Calculated properties

At the r2SCAN+rVV10 level, K3Pa3PuSe8 (space group R-3m) shows a plutonium 5f occupation number per atom of 5.5, a normalized first moment of the occupied Pu 5f projected density of states about E_F of -0.93 eV, a selenium 4p occupation number per atom of 4.6 and a normalized first moment of the occupied Se 4p projected density of states about E_F of -3.57 eV.

At the r2SCAN meta-GGA level, Pd4Cu3Bi (space group P4/mmm) shows a colour parameter L* of 82, an a* value of 0.00, a b* value of 4 and a CIELAB chroma C* of 4.

According to r2SCAN+rVV10, ZnPSeS2 (space group C2/m) has a stiffness coefficient c44 of 5.6 GPa, a stiffness coefficient c55 of 6.9 GPa, a stiffness coefficient c66 of 35.5 GPa, a stiffness coefficient c15 of 3.1 GPa, a stiffness coefficient c25 of -1.9 GPa and a stiffness coefficient c35 of -1.1 GPa.

At the r2SCAN meta-GGA level, CoRu3Ga4 (space group P4/mmm) shows a ⟨q_Bader⟩(Co) of -0.24 e, a ⟨q_Bader⟩(Ru) of -0.59 e and a ⟨q_Bader⟩(Ga) of 0.50 e.

According to r2SCAN meta-GGA, VPd15In4 (space group P4/mmm) has a vanadium 3d occupation number per atom of 3.6, a normalized first moment of the occupied V 3d projected density of states about E_F of -2.16 eV, a palladium 4d occupation number per atom of 9.3, a normalized first moment of the occupied Pd 4d projected density of states about E_F of -2.62 eV, an indium 5s occupation number per atom of 1.1 and a normalized first moment of the occupied In 5s projected density of states about E_F of -5.92 eV.

At the r2SCAN meta-GGA level, AgZn8Ga6 (space group R-3) shows a Zn–Ga nearest-neighbor distance of 2.53 Å and an Ag–Zn nearest-neighbor distance of 2.62 Å.

At the r2SCAN meta-GGA level, TiInBi (space group Fddd) shows a shortest Ti–Ti distance of 2.91 Å, a Ti–Bi nearest-neighbor distance of 2.92 Å and a Ti–In nearest-neighbor distance of 2.95 Å.

At the r2SCAN+rVV10 level, Re2SCl12 (space group P21/m) shows a maximum sphere-projected spin moment of 1.36 Bohr magnetons.